According to r2SCAN, ThK₄O₄ (C2/m) has a Debye temperature from elastic constants of 246.3 K.
At the HISS level, Hf2FeCu (P4/mmm) shows a Debye temperature from elastic constants of 363.5 K.
According to PET-MAD-S 1.6 (machine-learned potential), ordered Zr₀.₇₅Ti₀.₂₅Sb₀.₅As₀.₅ (P-3m1) (P3m1 ordering, 5% unlike pairs) has a Debye temperature from elastic constants of 336.4 K.
According to PBEsol, ZnNiPt₂ (I4/mmm) (FM state) has a Debye temperature from elastic constants of 315.8 K.
At the PBEsol level, GaPt₂YCa (Imm2) shows a Debye temperature from elastic constants of 247.1 K.
According to PBEsol, Sr₂AsI (R-3m) has a Debye temperature from elastic constants of 202.7 K.
At the PET-OMat-S (machine-learned potential) level, NiCaSi₂ (Cmmm) shows a Debye temperature from elastic constants of 506.4 K.
At the r2SCAN level, L21 FeCo₂Ge shows a Debye temperature from elastic constants of 499.7 K.